DFT results

* Al₆AuPd₅ (No. 10), neutral Pd vacancy (V(Pd)) (site 2 of 3), calculated in a cell of 24 atoms: PBEsol electronic density of states near the Fermi level (within about 0.4 eV) 0.286 states/eV per atom
* BaSb₂SnZn (No. 9), neutral Sn on the Zn site (Sn(Zn)), calculated in a cell of 30 atoms: optB88-vdW electronic density of states near the Fermi level (within about 0.4 eV) 0.251 states/eV per atom
* L12 Fe₃Ni, neutral Fe on the Ni site (Fe(Ni)), calculated in a cell of 32 atoms: r2SCAN electronic density of states near the Fermi level (within about 0.4 eV) 0.890 states/eV per atom, spin polarization near E_F -71.66 %, total spin moment per cell 74.97 μ_B, largest atomic spin magnetic moment 2.885 μ_B
* cadmium tin phosphide chalcopyrite, Ni on the Cd site (Ni(Cd)), 25% Ni doping: r2SCAN unit cell dimension a 5.801 angstrom, c-axis length 11.45 angstrom, mean dopant-site bond length (CN = 4) 2.215 angstrom, relative change in mean atomic volume -5.651 %
* AlCaGaZn₂ (No. 44): r2SCAN+rVV10 (remark: doubtful: it includes the strain energy of another functional's geometry) formation energy -0.38 eV atom⁻¹
* Ca₂MgPt₂ (No. 71), (100) facet, film 4.3 angstroms in thickness: r2SCAN E_surf 0.95 J/m2
* dicopper trioxide (No. 65), neutral Cu self-interstitial (Cuᵢ), 30-atom host supercell, Cu-rich regime: PBEsol (remark: doubtful) defect formation energy 0.15 eV
* Co₄Si₆Ti₅Zr (No. 38): HSE06 calculated VBM–CBM gap 0.00 eV